First-principles data

high boracite (Mg3B7O13Cl) was studied in HSE06, where its calculated least direct gap equals 7.98 eV.

CaCuP4O12 (C2/c) was studied in HSE06, where its calculated least direct gap equals 4.15 eV.

Within r2SCAN, AuGeNbO5 (P21/c) is found to have a calculated least direct gap of 1.14 eV.

nickel(II) pyrophosphate (Cc) was studied in r²SCAN+U, where its calculated least direct gap equals 3.81 eV.

Within HSE06, Be3Zr2O7 (P-421m) is found to have a calculated least direct gap of 5.42 eV.

Within r²SCAN+U, Ag2Fe2ZrO5 (P1) is found to have a calculated least direct gap of 0.80 eV.

SbSiTe4 (P-1) was studied in r²SCAN+rVV10, where its calculated least direct gap equals 0.49 eV.

Within HSEsol, RbPaS3 (Pnma) is found to have a calculated least direct gap of 2.75 eV, a calculated band gap with spin-orbit coupling of 2.62 eV, a density of 4.77 g/cm³ and an energy above competing phases of 36 meV/atom.

Zr2WN4 (P-1) was studied in HSE06, where its calculated least direct gap equals 1.07 eV and its density equals 8.09 g/cm³.

Within r2SCAN, Mg3InN3 (P-31m) is found to have a calculated least direct gap of 0.77 eV.

Within r²SCAN+rVV10, GeSeS (C2/m) is found to have a calculated least direct gap of 1.73 eV.

LaSbTe3 (Pnma) was studied in r²SCAN+rVV10, where its calculated least direct gap equals 0.82 eV.

Zr2SnO6 (P-1) was studied in r²SCAN+rVV10, where its calculated least direct gap equals 2.40 eV.

Within HSE06, hexagonal NiSe (P63/mmc) is found to have a calculated least direct gap of 1.73 eV.

LiCu2NbS4 (I-4) was studied in HSE06, where its calculated least direct gap equals 3.13 eV.

Within HSE06, LiAgFeNbO5 (Cmc21) is found to have a calculated least direct gap of 2.86 eV.